{"formula": "CuLaCa2Ba", "sg": "P4/mmm", "case": "La_i^{0} defect, calculated in a cell of 30 atoms", "xc": "HISS", "density of states N(E) averaged over approximately EF ± 0.4 eV [states/eV per atom]": 0.936}
{"formula": "Cu4Au4Ge", "sg": "I4/mmm", "xc": "PET-MAD-S 1.6 (machine-learned potential)", "minimum optical phonon frequency ω_min at the Γ point (imaginary modes negative) [cm⁻¹]": -26.94}
{"formula": "Ni5Pd2Fe (100) surface", "sg": "I4/mmm", "case": "5.5 Å thick layer", "xc": "r2SCAN", "net magnetic moment μ [Bohr magnetons per atom]": 0.98}
{"formula": "AuCuRb2Cl2Br4", "sg": "I4/mmm", "xc": "HISS", "calculated electronic band gap [eV]": 1.15}
{"formula": "ScI3", "case": "Lu substituting for Sc in a sheet, 1 in 8", "xc": "r2SCAN", "electron affinity χ [eV]": 4.05}
{"formula": "PtHf2Se3Te3", "case": "V_Hf^{0} defect (next to 3 Se and 3 Te) in a sheet, 27-site supercell, all Δμ = 0 relative to the elemental phases", "xc": "r2SCAN", "formation enthalpy [eV]": 5.91}
{"formula": "Al2TiLa3O9", "sg": "Cmmm", "case": "V_La^{0} defect (site 2 of 2), calculated in a cell of 30 atoms", "xc": "r2SCAN+D3(BJ)-ATM", "density of states N(E) averaged over approximately EF ± 0.4 eV [states/eV per atom]": 0.354, "spin polarisation in the vicinity of the Fermi level [%]": -23.14, "M_tot per cell [μB]": 0.896, "max. atomic spin moment ms [μB]": 0.097}
{"formula": "Sn9Y2Mg", "sg": "P4/mmm", "case": "Hf_Y defect, 1/4 substitution", "xc": "HSE06", "density of states N(E) averaged over approximately EF ± 0.4 eV [states/eV per atom]": 0.403}
{"formula": "NiTiSc", "sg": "P-62m", "case": "Mg_Sc defect, 1/9 substitution", "xc": "HSE06", "remark": "doubtful: it includes the strain energy of another functional's geometry", "energy of substitution [eV]": 0.81}
{"formula": "Ga2CuAsTe2 (100) surface", "sg": "I-4m2", "case": "6.2 Å thick layer", "xc": "WC", "remark": "doubtful: it includes the strain energy of another functional's geometry", "E_surf [J/m^2]": 0.58}
{"formula": "AgCuCl8", "sg": "C2", "xc": "rev-vdW-DF2", "optical reflectivity at a wavelength of 589 nm [%]": 10.31, "589 nm refractive index": 1.657, "extinction coefficient at 589 nm": 0.574, "193 nm refractive index": 2.292, "extinction coefficient at 193 nm": 0.298}
{"formula": "Mg2Zn4Se4STe", "sg": "Cm", "xc": "PBEsol", "direction-averaged hole mass mh (harmonic mean) [m₀]": 0.323, "mixing energy relative to Mg2Zn4Se5Te and Mg2Zn4S5Te in the Cm structure [meV/atom]": 2.288}